{"compound": "monoclinic HfO2", "system": "N(O), on the O site with 3 Hf neighbours at a mean 2.08 Å, net spin 1 μB at charge 0 and 0 μB at charge -1, in a metastable form at charge -1", "method": "HSE06", "remark": "one charge is never the lowest (negative U); the host also self-traps holes; such barriers missed their lab check, and real ones can be far lower", "Marcus barrier for hole capture in charge state -1 [eV]": 0.21}
{"compound": "GaN", "system": "(v(Ga)–F(N)) defect complex, net spin 2 μB at charge +1 and 1 μB at charge 0", "method": "DD-r2SCAN", "remark": "the spin is unsure; other motions may carry the capture; the carrier moves to other atoms on the way, and a lower barrier may exist; such barriers missed their lab check, and real ones can be far lower", "Marcus barrier for hole capture in charge state 0 [eV]": 0.26}
{"compound": "Si", "system": "Mg(Si), net spin 3 μB at charge +1 and 2 μB at charge 0", "method": "HISS", "remark": "the spin is unsure; such barriers missed their lab check, and real ones can be far lower", "Marcus barrier for electron capture in charge state +1 [eV]": 1.13, "classical barrier for hole capture at charge state 0 (configuration-coordinate diagram) [eV]": 0.05, "Marcus barrier for hole capture in charge state 0 [eV]": 0.04}
{"compound": "alpha-quartz O2Si", "space_group": "P3_221", "system": "Fe(i), net spin 4 μB at charge 0 and 3 μB at charge -1", "method": "HSE06", "remark": "the carrier changes its orbital on the way; one vibration describes it poorly; such barriers missed their lab check, and real ones can be far lower", "Marcus barrier for electron capture in charge state 0 [eV]": 0.00}
{"compound": "4H-SiC", "space_group": "P63mc", "system": "interstitial W, net spin 0 μB at charge +2 and 1 μB at charge +1", "method": "HSE06", "remark": "such barriers missed their lab check, and real ones can be far lower", "Marcus barrier for electron capture in charge state +2 [eV]": 1.24, "classical barrier for hole capture at charge state +1 (configuration-coordinate diagram) [eV]": 0.97, "Marcus barrier for hole capture in charge state +1 [eV]": 0.33}
{"compound": "beta-Ga2O3", "space_group": "C2/m", "system": "Ni(Ga), on the Ga site with 6 O neighbours at a mean 2.00 Å, net spin 1 μB at charge 0 and 2 μB at charge -1", "method": "HISS", "remark": "a lower electronic state was found; the host also self-traps holes; such barriers missed their lab check, and real ones can be far lower", "Marcus barrier for hole capture in charge state -1 [eV]": 0.10}
{"compound": "zinc-blende GeSi", "space_group": "F-43m", "system": "Cr(Si), an ordered alloy, net spin 2 μB at charge 0 and 3 μB at charge -1", "method": "DD-r2SCAN", "remark": "may be a broken-symmetry spin state; such barriers missed their lab check, and real ones can be far lower", "Marcus barrier for electron capture in charge state 0 [eV]": 0.18, "Marcus barrier for hole capture in charge state -1 [eV]": 0.62}
{"compound": "beta-Si3N4", "space_group": "P63/m", "system": "Bi on Si's site, net spin 1 μB at charge 0 and 0 μB at charge -1, in a metastable form at charge 0", "method": "DD-r2SCAN", "remark": "it has rearranged away from the named sites; one charge is never the lowest (negative U); such barriers missed their lab check, and real ones can be far lower", "Marcus barrier for hole capture in charge state -1 [eV]": 0.49}
{"compound": "alpha-Al2O3", "space_group": "R-3c", "system": "Hf(Al), net spin 0 μB at charge +1 and 1 μB at charge 0", "method": "r2SCAN", "remark": "such barriers missed their lab check, and real ones can be far lower", "Marcus barrier for electron capture in charge state +1 [eV]": 0.00}